DFT results

When the acid hydrolysis of the Si-O bond in the silicon oxynitride cluster model SiF₃-OSi(NH₂)₃ by aqueous H₃O⁺ (with 3 extra explicit water molecules and 1 M etchant, via an associative route) is calculated with ωB97M-V/SMD//B3LYP-D4 (remark: this method missed its lab check), the ΔE_elec of TS4 (Si–O cleavage) vs. separated reactants is -73.5 kJ/mol and the E_el(product complex) − E_el(separated reactants) is -107.3 kJ/mol.
We ran ωB97M-V/SMD//B3LYP-D4 on the aqueous oxidation of the Si-P bond of SiH2(OH)-PH2 (a cluster model of phosphorus-doped silicon) by peracetic acid (3 extra explicit H2O, [etchant] = 1 M, multistep oxidation pathway) (remark: this method missed its lab check) and found that its electronic energy of the fourth transition state relative to the separated reactants (Si-O forms) is -340.5 kJ/mol, its electronic energy of the fourth intermediate relative to the separated reactants (adduct after the oxidant has split) is -370.7 kJ/mol, its electronic energy of the fifth transition state relative to the separated reactants (Si-P breaks and 2 H transfers) is -365.5 kJ/mol and its E_el(product complex) − E_el(separated reactants) is -457.9 kJ/mol.